{"formula": "MoPt2GeSi2", "sg": "Pmc2_1, orthorhombic", "xc": "r²SCAN", "4d-projected local density of states at the Fermi level per eV per molybdenum atom": 0.45, "5d-projected local density of states at the Fermi level per eV per platinum atom": 0.13, "4s-projected local density of states at the Fermi level per eV per germanium atom": 0.031, "4p-projected local density of states at the Fermi level per eV per germanium atom": 0.10, "3p-projected local density of states at the Fermi level per eV per silicon atom": 0.12}
{"formula": "CaPdAgAu", "sg": "I-4m2, tetragonal", "xc": "r²SCAN", "3d-projected local density of states at the Fermi level per eV per calcium atom": 0.26, "4d-projected local density of states at the Fermi level per eV per palladium atom": 0.11, "4d-projected local density of states at the Fermi level per eV per silver atom": 0.022, "5d-projected local density of states at the Fermi level per eV per gold atom": 0.032}
{"formula": "Rh2Ga13", "sg": "P-1, triclinic", "xc": "r²SCAN", "4d-projected local density of states at the Fermi level per eV per rhodium atom": 0.29, "4s-projected local density of states at the Fermi level per eV per gallium atom": 0.060, "4p-projected local density of states at the Fermi level per eV per gallium atom": 0.15}
{"formula": "BiU3N4", "sg": "P4/mmm", "xc": "r²SCAN", "6s-projected local density of states at the Fermi level per eV per bismuth atom": 0.003, "6p-projected local density of states at the Fermi level per eV per bismuth atom": 0.17, "6d-projected local density of states at the Fermi level per eV per uranium atom": 0.046, "5f-projected local density of states at the Fermi level per eV per uranium atom": 0.72, "2p-projected local density of states at the Fermi level per eV per nitrogen atom": 0.026}